ordered MgSn<sub>2</sub>Se<sub>2.5</sub>Te<sub>0.5</sub> (space group P3m1)
functional: MACE-MPA-0 (machine-learned potential)
heat of formation: -0.63 eV per atom

HfRu<sub>2</sub>Si<sub>2</sub> (space group I4/mmm)
functional: RPA@r²SCAN
heat of formation: -0.66 eV per atom

SnZrSe3Te (space group P3m1)
functional: rVV10
heat of formation: -0.69 eV per atom

Y<sub>4</sub>Ir<sub>3</sub>Pd (space group P4/mmm)
functional: r²SCAN+SOC
heat of formation: -0.89 eV per atom